Calculated properties

Task: estimate the DFT-r2SCAN result for CrFeP2 in No. 31.
Answer: total magnetic moment per atom 0.79 μB per atom

Q: What does DFT-r2SCAN give for Al3NbO6 in No. 1?
A: The total magnetic moment per atom is 0.00 μB per atom.

Q: What does DFT-r2SCAN give for Mg3MnScN4 in No. 11?
A: The E_f is -1.07 eV/atom.

Task: estimate the DFT-r2SCAN result for the (210) TiMo surface in No. 221.
Answer: specific surface energy 2.28 J/m^2

Task: estimate the PET-OMat, harmonic, on a structure that the potential relaxed and DFT didn't result for Ni2Al2O5 in No. 51.
Answer: frequency of the softest zone-centre optic mode with a machine-learning interatomic potential (negative when imaginary) 37 1/cm, MLIP highest zone-center phonon frequency without the non-analytical correction 804 1/cm, lowest cell-doubling zone-boundary phonon frequency (MLIP, imaginary modes shown as negative) 19 1/cm, most negative phonon frequency (MLIP, 0 if no imaginary modes) 0 1/cm, upper limit of the phonon spectrum predicted by an ML potential 855 1/cm and MLIP-predicted mean phonon wavenumber 402 1/cm

Task: estimate the DFT-r2SCAN result for YZnGaO4 in No. 5.
Answer: mean atomic volume 12.2 A^3/atom

Task: estimate the GW (G0W0 from r2SCAN) result for TiGeNOF9 in No. 198 (start: r²SCAN).
Answer: calculated energy band gap 7.74 eV

Q: What does DFT-r2SCAN give for CaAl4As4S in No. 38?
A: The volumetric mass density is 3.46 g/cm3, the E_compound − E_competing phases is 87 meV per atom and the cohesive energy is 3.99 eV/atom.

Task: estimate the r2SCAN+U result for MnScHf2O5N in No. 157.
Answer: mean atomic volume 12.3 A^3/atom

Task: estimate the DFT-r2SCAN result for NaZnSiO3(OH) in No. 19.
Answer: mean atomic volume 11.5 A^3/atom

Task: estimate the r2SCAN+U+rVV10 result for CrVF8 in No. 2.
Answer: largest local moment 2.38 μ_B, saturation magnetic polarisation Js 0.00 T and FM stabilisation energy against the most favourable competing order -6 meV per magnetic atom

Task: estimate the DFT-r2SCAN result for TaPt2B in P-1.
Answer: volumetric mass density 18.29 g/cm3, E_compound − E_competing phases 121 meV per atom, cohesive energy 6.98 eV/atom and DOS at the Fermi level 0.51 per eV per atom

Q: What does DFT-r2SCAN give for HfWO4 in No. 2?
A: The mean atomic volume is 11.6 A^3/atom.

Task: estimate the DFT-r2SCAN result for Al17O21N3 in No. 1.
Answer: E_f -3.01 eV/atom

Q: What does DFT-r2SCAN give for Ag4RuO5 in P-1?
A: The mean atomic volume is 13.7 A^3/atom.

Q: What does DFT-r2SCAN give for MnAl2B6 in No. 166?
A: The mean atomic volume is 8.4 A^3/atom.

Task: estimate the r2SCAN+rVV10 result for NbCuAu3As2 in No. 174 (non-spin-polarized).
Answer: volumetric mass density 12.04 g/cm3, cohesive energy 4.12 eV/atom and DOS at the Fermi level 0.341 per eV per atom

Task: estimate the HSE06+D3 result for Bi2SiS5 in No. 14.
Answer: calculated smallest direct band-gap energy Eg,dir 2.90 eV and volumetric mass density 5.01 g/cm3

Task: estimate the DFT-r2SCAN result for the (111) NbV5Au2 surface in No. 115.
Answer: electron work function 4.06 eV

Q: What does DFT-r2SCAN give for Nb4V3Mn11 in P4/mmm?
A: The E_f is -0.06 eV/atom.

Q: What does DFT-r2SCAN give for Cu2MoO6 in No. 60?
A: The mean atomic volume is 10.1 A^3/atom.

Q: What does PBEsol+DMFT at 600 K, paramagnetic give for spinel Cu2GeO4 (double counting: following, bands: pbesol, kelvin: 600)?
A: The maximum persistent local magnetic moment along one axis in the paramagnetic state (DMFT) is 0.90 μ_B and the largest equal-time local moment ⟨m_z²⟩^(1/2) from dynamical mean-field theory (DMFT) is 0.95 μ_B.

Task: estimate the DFT-r2SCAN result for CsK4GeO4(NH2) in C2.
Answer: mean atomic volume 17.1 A^3/atom

Q: What does r2SCAN+rVV10 give for Zr(CN2)2 in No. 125?
A: The mean atomic volume is 11.4 A^3/atom.